Computed values

β-Si3N4(0001) slab terminated by 6.0 NH2 and 6.0 NH per square nanometer of surface, N atom (in C12H29N3Ta; bonded to C and Ta) of the adsorbed product of the step N-H* + Ta(NtBu)(NEt2)3 → N-Ta(NtBu)(NEt2)2* + HNEt2, coverage 0.67 per nm² | r2SCAN+rVV10 (remark: the product may have lower forms) | bonded N–C distance 1.45 Å | bonded N–Ta distance 1.80 Å | height z (z = 0 at the top heavy atom of the adsorbate-free surface) 2.6 Å
bare (111)-oriented platinum surface, N atom (in C6H18N3Si; bonded to 2 C and Si, and to Pt of the surface; one of 2 alike) of reacted SiH(NMe2)3 (split into C6H18N3Si (on Pt) and H (on Pt)), coverage 0.94 per nm² | r2SCAN+rVV10 (remark: other products may be lower) | bonded N–C distance 1.48 Å | bonded N–Si distance 1.83 Å | N–Pt bond length to the surface 2.18 Å | height z (z = 0 at the top heavy atom of the adsorbate-free surface) 2.3 Å